r²SCAN+rVV10 predicts that WMo₂Te₆ in C2/m (+2.4% biaxial strain in (001), no Poisson relaxation) (remark: doubtful: the average over energy may be far from the value at the Fermi level itself, and can even change the other way) has an electronic DOS in a window of about ±0.2 eV centered on the Fermi energy of 0.590 states/eV per atom.
LDA gives AuGaSTe in P3m1 an electronic DOS in a window of about ±0.2 eV centered on the Fermi energy of 0.387 states/eV per atom.
PBEsol gives Y2TaNbSi2 in P-4m2 an electronic DOS in a window of about ±0.2 eV centered on the Fermi energy of 1.034 states/eV per atom.
LAK gives RbKHgSb in P6̄m2 an electronic DOS in a window of about ±0.2 eV centered on the Fermi energy of 0.564 states/eV per atom.
PBEsol gives LaScSi in I4/mmm an electronic DOS in a window of about ±0.2 eV centered on the Fermi energy of 1.245 states/eV per atom.
PBEsol predicts that Ga₃Al₂N₃Sb₂ in Cm has an electronic DOS in a window of about ±0.2 eV centered on the Fermi energy of 0.103 states/eV per atom.
HSE06 gives NbTi₂SSe₅ in P3m1 an electronic DOS in a window of about ±0.2 eV centered on the Fermi energy of 0.281 states/eV per atom.
PBEsol gives Pt₄S in P4̄2₁c (pressurized to 5 GPa) an electronic DOS in a window of about ±0.2 eV centered on the Fermi energy of 0.492 states/eV per atom.
HSE06 gives YCuSi in P4/nmm (pressurized to 6 GPa) an electronic DOS in a window of about ±0.2 eV centered on the Fermi energy of 0.257 states/eV per atom.
PBEsol gives RuCoPbO₆ in P312 (-1.5% [0001] uniaxial strain) an electronic DOS in a window of about ±0.2 eV centered on the Fermi energy of 0.426 states/eV per atom, a degree of spin polarisation around EF of 38.04 %, a maximum local spin moment of 0.625 Bohr magnetons, a strain-induced change in total energy of 0.782 meV atom⁻¹ and a σ (uniaxial, tension positive) of -0.991 GPa.
PBEsol predicts that Ni₃AuInBi in P6̄m2 (fixed Ni₃CuInBi cell) has an electronic DOS in a window of about ±0.2 eV centered on the Fermi energy of 0.477 states/eV per atom.
PBEsol gives AuCu₂Li in I4̄m2 (+0.8% equibiaxial strain in (110)) an electronic DOS in a window of about ±0.2 eV centered on the Fermi energy of 0.262 states/eV per atom, a ⟨vF⟩ of 9.778 10⁵ m/s, a strain-induced change in total energy of 1.015 meV atom⁻¹ and a half-trace of the in-plane stress tensor (compression negative) of 1.645 GPa.
PBEsol gives Pb3Ge2Sn in I-4m2 (-2.25% biaxial strain in the (001) plane, other dimensions held) an electronic DOS in a window of about ±0.2 eV centered on the Fermi energy of 0.245 states/eV per atom, a strain-induced change in total energy of 10.32 meV atom⁻¹ and a half-trace of the in-plane stress tensor (compression negative) of -2.169 GPa.
HSE06 gives Au₆Cd in R3̄ an electronic DOS in a window of about ±0.2 eV centered on the Fermi energy of 0.225 states/eV per atom.
LAK predicts that Au₃InBi in P3m1 (+2% equibiaxial strain in (0001)) has an electronic DOS in a window of about ±0.2 eV centered on the Fermi energy of 0.319 states/eV per atom.
r²SCAN+SOC gives Hf₆P₂As in P6̄2m an electronic DOS in a window of about ±0.2 eV centered on the Fermi energy of 0.651 states/eV per atom.
LDA gives TaCo₅Zn₄ in P4/mmm (fixed TaPd₅Zn₄ cell) an electronic DOS in a window of about ±0.2 eV centered on the Fermi energy of 1.513 states/eV per atom, a degree of spin polarisation around EF of -61.63 % and a maximum local spin moment of 1.231 Bohr magnetons.
r2SCAN predicts that Hf₂IrSi₂ in C2/m (pressurized to 6 GPa) has an electronic DOS in a window of about ±0.2 eV centered on the Fermi energy of 0.414 states/eV per atom.
LDA predicts that Al₃NbMo₄ in P4/mmm (-1.5% equibiaxial strain in (100)) has an electronic DOS in a window of about ±0.2 eV centered on the Fermi energy of 0.602 states/eV per atom.
vdW-DF3-opt1 predicts that ordered Ta₀.₅Nb₀.₅W₃ in P4/mmm has an electronic DOS in a window of about ±0.2 eV centered on the Fermi energy of 0.393 states/eV per atom.
optB86b-vdW gives TiRu in Imma an electronic DOS in a window of about ±0.2 eV centered on the Fermi energy of 0.791 states/eV per atom and a ⟨vF⟩ of 3.925 10⁵ m/s.
PBEsol predicts that ZnPbTeO6 in P312 has an electronic DOS in a window of about ±0.2 eV centered on the Fermi energy of 0.300 states/eV per atom.
r2SCAN predicts that Ta₄PdCu in P4/mmm (remark: doubtful) has an electronic DOS in a window of about ±0.2 eV centered on the Fermi energy of 0.996 states/eV per atom.
PBEsol gives OsTl₂ in Fddd an electronic DOS in a window of about ±0.2 eV centered on the Fermi energy of 0.674 states/eV per atom.